Relaxed structures from a DFT study of NH2 adsorbed on α-quartz SiO2(10-10) with 7.6 vicinal silanols per nm²

They can include metastable forms and reference structures, such as a clean host or a free molecule. Learned potentials proposed many of the starting structures, and made any amorphous part.

A slab (H22NO70Si30, net moment 1 μB), relaxed in r2SCAN+rVV10 with the first 50 atoms held:
123
Lattice="11.1211 0 0 0.9374 11.7659 0 0 0 26" pbc="T T F"
O 2.27 1.44 5
O 9.13 3.794 5
O 4.869 6.147 5
O 11.729 8.5 5
O 7.468 10.853 5
H 1.326 1.627 5.058
H 8.186 3.98 5.058
H 3.925 6.333 5.058
H 10.785 8.686 5.058
H 6.524 11.04 5.058
H 9.507 0.821 5.15
H 5.245 3.174 5.15
H 0.985 5.527 5.15
H 7.845 7.88 5.15
H 3.584 10.234 5.15
O 10.154 1.363 5.607
O 5.894 3.716 5.607
O 1.633 6.069 5.607
O 8.493 8.422 5.607
O 4.232 10.776 5.607
Si 2.844 0.477 6.166
Si 9.704 2.83 6.166
Si 5.443 5.183 6.166
Si 1.182 7.536 6.166
Si 8.042 9.889 6.166
O 4.239 1.069 6.729
O 11.099 3.422 6.729
O 6.838 5.776 6.729
O 2.577 8.129 6.729
O 9.437 10.482 6.729
O 1.736 0.404 7.335
O 8.596 2.757 7.335
O 4.335 5.111 7.335
O 11.195 7.464 7.335
O 6.935 9.817 7.335
O 6.589 1.14 7.897
O 2.328 3.493 7.897
O 9.188 5.846 7.897
O 4.928 8.199 7.897
O 11.788 10.553 7.897
Si 5.005 1.33 8.123
Si 0.744 3.684 8.123
Si 7.604 6.037 8.123
Si 3.343 8.39 8.123
Si 10.203 10.743 8.123
Si 8.002 1.723 8.425
Si 3.741 4.076 8.425
Si 10.601 6.429 8.425
Si 6.34 8.782 8.425
Si 2.079 11.135 8.425
O 9.004 0.483 8.651
O 4.746 2.836 8.653
O 0.484 5.19 8.651
O 7.342 7.541 8.654
O 3.082 9.895 8.652
O 4.421 0.275 9.197
O 11.317 2.64 9.233
O 7.057 4.985 9.214
O 2.793 7.345 9.226
O 9.655 9.695 9.219
O 0.93 0.151 9.818
O 7.812 2.506 9.82
O 3.544 4.862 9.818
O 10.409 7.218 9.818
O 6.127 9.564 9.815
Si 0.63 1.625 10.415
Si 7.516 3.988 10.39
Si 3.218 6.332 10.405
Si 10.068 8.687 10.405
Si 5.768 11.034 10.385
O 1.986 2.183 11.1
O 8.869 4.559 11.077
O 4.548 6.896 11.138
O 7.085 11.629 11.105
O 11.381 9.251 11.166
O 6.306 3.91 11.445
O 1.97 6.214 11.426
O 8.793 8.565 11.388
O 4.516 10.901 11.391
O 10.533 1.516 11.47
O 4.355 2.322 12.247
O 9.477 11.658 12.206
Si 6.974 0.178 12.449
O 11.171 4.628 12.397
O 6.893 7.004 12.405
O 2.603 9.367 12.417
Si 2.769 2.531 12.47
Si 9.587 4.909 12.479
Si 5.303 7.251 12.521
Si 5.788 2.955 12.646
Si 1.014 9.598 12.553
Si 9.947 0.584 12.662
Si 1.508 5.289 12.672
Si 8.35 7.672 12.663
Si 4.065 10.026 12.681
O 6.816 1.731 12.859
O 2.556 4.083 12.872
O 9.402 6.463 12.854
O 5.097 8.802 12.894
O 11.904 11.137 12.965
O 2.255 1.587 13.682
O 8.973 3.983 13.685
O 4.755 6.287 13.725
O 11.602 8.605 13.743
O 7.387 10.987 13.671
H 9.425 2.341 13.922
H 8.038 4.088 13.926
H 2.87 0.058 13.987
O 9.78 1.435 14.019
O 5.859 3.805 14.021
H 5.434 4.687 14.015
O 1.606 6.15 14.042
H 3.823 6.347 13.984
H 1.186 7.037 14.032
O 8.505 8.552 14.01
H 10.667 8.659 13.999
H 8.087 9.44 14.004
O 4.219 10.927 14.008
H 6.46 11.058 13.95
H 1.709 2.047 14.396
N 0.736 2.894 15.426
H 0.644 3.903 15.566
H 11.025 2.453 15.822

A slab (H22NO70Si30, net moment 1 μB), relaxed in r2SCAN+rVV10 with the first 50 atoms held:
123
Lattice="11.1211 0 0 0.9374 11.7659 0 0 0 26" pbc="T T F"
O 2.27 1.44 5
O 9.13 3.794 5
O 4.869 6.147 5
O 11.729 8.5 5
O 7.468 10.853 5
H 1.326 1.627 5.058
H 8.186 3.98 5.058
H 3.925 6.333 5.058
H 10.785 8.686 5.058
H 6.524 11.04 5.058
H 9.507 0.821 5.15
H 5.245 3.174 5.15
H 0.985 5.527 5.15
H 7.845 7.88 5.15
H 3.584 10.234 5.15
O 10.154 1.363 5.607
O 5.894 3.716 5.607
O 1.633 6.069 5.607
O 8.493 8.422 5.607
O 4.232 10.776 5.607
Si 2.844 0.477 6.166
Si 9.704 2.83 6.166
Si 5.443 5.183 6.166
Si 1.182 7.536 6.166
Si 8.042 9.889 6.166
O 4.239 1.069 6.729
O 11.099 3.422 6.729
O 6.838 5.776 6.729
O 2.577 8.129 6.729
O 9.437 10.482 6.729
O 1.736 0.404 7.335
O 8.596 2.757 7.335
O 4.335 5.111 7.335
O 11.195 7.464 7.335
O 6.935 9.817 7.335
O 6.589 1.14 7.897
O 2.328 3.493 7.897
O 9.188 5.846 7.897
O 4.928 8.199 7.897
O 11.788 10.553 7.897
Si 5.005 1.33 8.123
Si 0.744 3.684 8.123
Si 7.604 6.037 8.123
Si 3.343 8.39 8.123
Si 10.203 10.743 8.123
Si 8.002 1.723 8.425
Si 3.741 4.076 8.425
Si 10.601 6.429 8.425
Si 6.34 8.782 8.425
Si 2.079 11.135 8.425
O 9.007 0.483 8.653
O 4.744 2.836 8.651
O 0.482 5.188 8.654
O 7.343 7.542 8.652
O 3.082 9.895 8.651
O 4.458 0.286 9.233
O 11.317 2.632 9.213
O 7.054 4.992 9.226
O 2.794 7.342 9.219
O 9.62 9.688 9.197
O 0.951 0.153 9.82
O 7.805 2.51 9.818
O 3.549 4.865 9.817
O 10.388 7.211 9.816
O 6.128 9.564 9.818
Si 0.655 1.635 10.39
Si 7.478 3.979 10.405
Si 3.208 6.334 10.405
Si 10.03 8.681 10.385
Si 5.829 11.038 10.415
O 2.008 2.206 11.078
O 8.808 4.544 11.139
O 11.347 9.275 11.105
O 7.185 11.595 11.1
O 4.521 6.898 11.166
O 10.565 1.556 11.444
O 6.231 3.863 11.426
O 1.933 6.211 11.388
O 8.777 8.548 11.391
O 4.611 10.928 11.47
O 2.618 9.305 12.207
O 9.553 11.733 12.249
O 4.31 2.275 12.394
O 11.154 4.651 12.405
O 6.864 7.014 12.416
Si 1.052 9.591 12.45
Si 7.029 0.177 12.471
Si 2.726 2.555 12.479
Si 9.564 4.899 12.521
Si 10.049 0.602 12.646
Si 5.275 7.245 12.553
Si 5.768 2.935 12.671
Si 1.49 5.319 12.663
Si 8.325 7.673 12.681
Si 4.025 9.997 12.664
O 6.817 1.731 12.869
O 2.541 4.109 12.854
O 9.357 6.45 12.895
O 0.894 11.144 12.859
O 5.044 8.784 12.965
O 2.113 1.63 13.685
O 9.017 3.934 13.725
O 4.742 6.251 13.742
O 11.648 8.634 13.672
O 7.45 11.003 13.684
H 1.178 1.734 13.927
H 3.502 11.754 13.923
O 10.122 1.453 14.021
H 9.696 2.334 14.015
O 5.864 3.795 14.042
H 8.085 3.994 13.984
H 5.445 4.682 14.032
O 1.646 6.199 14.01
H 3.808 6.306 13.999
H 1.228 7.086 14.004
O 8.478 8.575 14.008
H 10.722 8.706 13.952
H 8.065 9.471 13.989
O 3.859 10.848 14.02
H 6.907 11.469 14.395
N 5.002 0.58 15.413
H 4.936 1.591 15.55
H 4.157 0.161 15.805

A slab (H22NO70Si30, net moment 1 μB), relaxed in r2SCAN+rVV10 with the first 50 atoms held:
123
Lattice="11.1211 0 0 0.9374 11.7659 0 0 0 26" pbc="T T F"
O 2.27 1.44 5
O 9.13 3.794 5
O 4.869 6.147 5
O 11.729 8.5 5
O 7.468 10.853 5
H 1.326 1.627 5.058
H 8.186 3.98 5.058
H 3.925 6.333 5.058
H 10.785 8.686 5.058
H 6.524 11.04 5.058
H 9.507 0.821 5.15
H 5.245 3.174 5.15
H 0.985 5.527 5.15
H 7.845 7.88 5.15
H 3.584 10.234 5.15
O 10.154 1.363 5.607
O 5.894 3.716 5.607
O 1.633 6.069 5.607
O 8.493 8.422 5.607
O 4.232 10.776 5.607
Si 2.844 0.477 6.166
Si 9.704 2.83 6.166
Si 5.443 5.183 6.166
Si 1.182 7.536 6.166
Si 8.042 9.889 6.166
O 4.239 1.069 6.729
O 11.099 3.422 6.729
O 6.838 5.776 6.729
O 2.577 8.129 6.729
O 9.437 10.482 6.729
O 1.736 0.404 7.335
O 8.596 2.757 7.335
O 4.335 5.111 7.335
O 11.195 7.464 7.335
O 6.935 9.817 7.335
O 6.589 1.14 7.897
O 2.328 3.493 7.897
O 9.188 5.846 7.897
O 4.928 8.199 7.897
O 11.788 10.553 7.897
Si 5.005 1.33 8.123
Si 0.744 3.684 8.123
Si 7.604 6.037 8.123
Si 3.343 8.39 8.123
Si 10.203 10.743 8.123
Si 8.002 1.723 8.425
Si 3.741 4.076 8.425
Si 10.601 6.429 8.425
Si 6.34 8.782 8.425
Si 2.079 11.135 8.425
O 9.007 0.483 8.653
O 4.744 2.836 8.651
O 0.482 5.188 8.654
O 7.343 7.542 8.652
O 3.082 9.895 8.651
O 4.457 0.286 9.232
O 11.321 2.632 9.215
O 7.052 4.991 9.225
O 2.795 7.342 9.219
O 9.616 9.687 9.194
O 0.953 0.153 9.82
O 7.807 2.509 9.817
O 3.548 4.866 9.818
O 10.387 7.211 9.815
O 6.129 9.565 9.818
Si 0.656 1.634 10.392
Si 7.472 3.976 10.404
Si 3.205 6.334 10.405
Si 10.024 8.68 10.383
Si 5.83 11.04 10.415
O 2.007 2.201 11.087
O 8.797 4.543 11.142
O 11.338 9.279 11.105
O 7.182 11.602 11.103
O 4.516 6.899 11.17
O 10.561 1.555 11.44
O 6.219 3.848 11.417
O 1.928 6.211 11.386
O 8.771 8.545 11.388
O 4.609 10.93 11.469
O 2.61 9.305 12.199
O 9.55 11.739 12.257
O 4.304 2.28 12.421
O 11.146 4.65 12.402
O 6.858 7.02 12.425
Si 1.045 9.593 12.448
Si 7.025 0.177 12.478
Si 2.72 2.559 12.49
Si 9.556 4.896 12.523
Si 10.048 0.606 12.647
Si 5.269 7.249 12.558
Si 5.767 2.938 12.68
Si 1.48 5.322 12.662
Si 8.323 7.674 12.682
Si 4.016 9.998 12.656
O 6.807 1.728 12.884
O 2.532 4.114 12.858
O 9.353 6.448 12.895
O 0.893 11.147 12.856
O 5.036 8.789 12.968
O 2.102 1.637 13.698
O 9.011 3.933 13.728
O 4.735 6.259 13.748
O 11.641 8.639 13.672
O 7.455 10.987 13.679
H 1.165 1.742 13.934
H 10.713 8.708 13.948
H 3.473 11.752 13.922
O 10.133 1.46 14.02
H 9.699 2.337 14.019
O 5.887 3.818 14.033
H 8.078 3.99 13.987
H 5.458 4.7 14.028
O 1.632 6.204 14.007
H 3.799 6.307 14.001
H 1.215 7.092 14
O 8.488 8.577 14.007
H 8.08 9.477 13.98
O 3.835 10.847 14.013
H 6.85 11.397 14.38
N 4.856 0.302 15.419
H 4.423 1.227 15.366
H 5.205 11.512 16.04

A slab (H22NO70Si30, net moment 1 μB), relaxed in r2SCAN+rVV10 with the first 50 atoms held:
123
Lattice="11.1211 0 0 0.9374 11.7659 0 0 0 26" pbc="T T F"
O 2.27 1.44 5
O 9.13 3.794 5
O 4.869 6.147 5
O 11.729 8.5 5
O 7.468 10.853 5
H 1.326 1.627 5.058
H 8.186 3.98 5.058
H 3.925 6.333 5.058
H 10.785 8.686 5.058
H 6.524 11.04 5.058
H 9.507 0.821 5.15
H 5.245 3.174 5.15
H 0.985 5.527 5.15
H 7.845 7.88 5.15
H 3.584 10.234 5.15
O 10.154 1.363 5.607
O 5.894 3.716 5.607
O 1.633 6.069 5.607
O 8.493 8.422 5.607
O 4.232 10.776 5.607
Si 2.844 0.477 6.166
Si 9.704 2.83 6.166
Si 5.443 5.183 6.166
Si 1.182 7.536 6.166
Si 8.042 9.889 6.166
O 4.239 1.069 6.729
O 11.099 3.422 6.729
O 6.838 5.776 6.729
O 2.577 8.129 6.729
O 9.437 10.482 6.729
O 1.736 0.404 7.335
O 8.596 2.757 7.335
O 4.335 5.111 7.335
O 11.195 7.464 7.335
O 6.935 9.817 7.335
O 6.589 1.14 7.897
O 2.328 3.493 7.897
O 9.188 5.846 7.897
O 4.928 8.199 7.897
O 11.788 10.553 7.897
Si 5.005 1.33 8.123
Si 0.744 3.684 8.123
Si 7.604 6.037 8.123
Si 3.343 8.39 8.123
Si 10.203 10.743 8.123
Si 8.002 1.723 8.425
Si 3.741 4.076 8.425
Si 10.601 6.429 8.425
Si 6.34 8.782 8.425
Si 2.079 11.135 8.425
O 9.003 0.481 8.654
O 4.743 2.835 8.651
O 0.483 5.189 8.65
O 7.346 7.543 8.653
O 3.083 9.896 8.651
O 4.455 0.285 9.226
O 11.316 2.636 9.219
O 7.02 4.982 9.197
O 2.796 7.346 9.233
O 9.656 9.691 9.214
O 0.949 0.159 9.817
O 7.789 2.505 9.815
O 3.529 4.857 9.818
O 10.411 7.212 9.82
O 6.143 9.569 9.818
Si 0.608 1.628 10.404
Si 7.431 3.975 10.385
Si 3.23 6.331 10.415
Si 10.115 8.694 10.39
Si 5.817 11.038 10.405
O 8.747 4.57 11.105
O 4.586 6.888 11.1
O 11.468 9.265 11.077
O 7.147 11.603 11.138
O 1.922 2.192 11.166
O 10.455 1.505 11.388
O 6.178 3.842 11.391
O 8.904 8.616 11.445
O 4.569 10.922 11.426
O 2.011 6.221 11.47
O 11.139 4.599 12.207
O 6.954 7.027 12.248
O 4.265 2.308 12.416
Si 9.573 4.885 12.45
O 2.649 9.334 12.396
O 9.492 11.71 12.405
Si 6.965 0.192 12.52
Si 5.368 7.237 12.47
Si 1.065 9.615 12.479
Si 2.676 2.538 12.553
Si 8.387 7.662 12.646
Si 10.012 0.613 12.662
Si 5.726 2.967 12.68
Si 1.426 5.29 12.664
Si 4.107 9.995 12.672
O 6.759 1.743 12.894
O 9.415 6.437 12.859
O 5.156 8.79 12.87
O 12.001 11.169 12.853
O 2.445 4.077 12.965
O 2.144 1.544 13.742
O 9.049 3.928 13.671
O 4.852 6.296 13.683
O 11.572 8.69 13.685
O 7.354 10.994 13.725
H 0.903 7.047 13.922
H 10.637 8.795 13.926
O 10.167 1.492 14.01
H 1.21 1.599 14
H 9.749 2.38 14.004
O 5.88 3.868 14.008
H 8.122 3.999 13.951
H 5.467 4.764 13.989
O 1.26 6.142 14.02
O 8.458 8.512 14.021
H 8.033 9.394 14.015
O 4.205 10.855 14.042
H 6.422 11.055 13.983
H 3.785 11.742 14.033
H 4.311 6.762 14.396
N 3.351 7.64 15.421
H 3.298 8.651 15.572
H 2.5 7.228 15.807

A slab (H22NO70Si30, net moment 1 μB), relaxed in r2SCAN+rVV10 with the first 50 atoms held:
123
Lattice="11.1211 0 0 0.9374 11.7659 0 0 0 26" pbc="T T F"
O 2.27 1.44 5
O 9.13 3.794 5
O 4.869 6.147 5
O 11.729 8.5 5
O 7.468 10.853 5
H 1.326 1.627 5.058
H 8.186 3.98 5.058
H 3.925 6.333 5.058
H 10.785 8.686 5.058
H 6.524 11.04 5.058
H 9.507 0.821 5.15
H 5.245 3.174 5.15
H 0.985 5.527 5.15
H 7.845 7.88 5.15
H 3.584 10.234 5.15
O 10.154 1.363 5.607
O 5.894 3.716 5.607
O 1.633 6.069 5.607
O 8.493 8.422 5.607
O 4.232 10.776 5.607
Si 2.844 0.477 6.166
Si 9.704 2.83 6.166
Si 5.443 5.183 6.166
Si 1.182 7.536 6.166
Si 8.042 9.889 6.166
O 4.239 1.069 6.729
O 11.099 3.422 6.729
O 6.838 5.776 6.729
O 2.577 8.129 6.729
O 9.437 10.482 6.729
O 1.736 0.404 7.335
O 8.596 2.757 7.335
O 4.335 5.111 7.335
O 11.195 7.464 7.335
O 6.935 9.817 7.335
O 6.589 1.14 7.897
O 2.328 3.493 7.897
O 9.188 5.846 7.897
O 4.928 8.199 7.897
O 11.788 10.553 7.897
Si 5.005 1.33 8.123
Si 0.744 3.684 8.123
Si 7.604 6.037 8.123
Si 3.343 8.39 8.123
Si 10.203 10.743 8.123
Si 8.002 1.723 8.425
Si 3.741 4.076 8.425
Si 10.601 6.429 8.425
Si 6.34 8.782 8.425
Si 2.079 11.135 8.425
O 9.003 0.481 8.654
O 4.743 2.835 8.651
O 0.483 5.189 8.65
O 7.346 7.543 8.653
O 3.083 9.896 8.651
O 4.455 0.285 9.226
O 11.316 2.636 9.219
O 7.02 4.982 9.197
O 2.796 7.346 9.233
O 9.655 9.691 9.213
O 0.949 0.159 9.817
O 7.79 2.505 9.815
O 3.529 4.857 9.818
O 10.411 7.212 9.82
O 6.143 9.569 9.818
Si 0.608 1.628 10.404
Si 7.43 3.975 10.385
Si 3.229 6.331 10.415
Si 10.114 8.694 10.39
Si 5.817 11.039 10.405
O 8.746 4.57 11.106
O 4.585 6.888 11.101
O 11.466 9.265 11.078
O 7.146 11.603 11.139
O 1.921 2.191 11.166
O 10.454 1.505 11.388
O 6.177 3.841 11.39
O 8.902 8.615 11.444
O 4.568 10.923 11.426
O 2.011 6.221 11.469
O 11.139 4.599 12.209
O 6.953 7.027 12.251
O 4.264 2.307 12.416
O 2.648 9.334 12.393
O 9.492 11.711 12.406
Si 6.965 0.193 12.521
Si 9.573 4.885 12.45
Si 5.367 7.238 12.472
Si 1.064 9.615 12.479
Si 2.675 2.538 12.553
Si 8.387 7.662 12.647
Si 10.012 0.613 12.663
Si 5.725 2.968 12.681
Si 1.426 5.291 12.664
Si 4.105 9.995 12.67
O 6.758 1.744 12.895
O 9.415 6.438 12.859
O 5.155 8.792 12.868
O 12.001 11.169 12.854
O 2.445 4.077 12.964
O 2.143 1.545 13.742
O 9.048 3.929 13.673
O 4.849 6.301 13.686
O 11.572 8.69 13.686
O 7.355 10.995 13.726
H 0.904 7.047 13.923
H 10.637 8.794 13.927
O 10.168 1.493 14.01
H 1.208 1.6 14
H 9.75 2.38 14.004
O 5.878 3.87 14.007
H 8.122 4 13.952
H 5.463 4.765 13.99
O 1.261 6.142 14.02
O 8.46 8.513 14.021
H 8.035 9.395 14.015
O 4.199 10.854 14.042
H 6.423 11.054 13.986
H 3.78 11.741 14.033
H 4.306 6.771 14.394
N 3.347 7.672 15.403
H 3.302 8.686 15.534
H 2.491 7.275 15.796
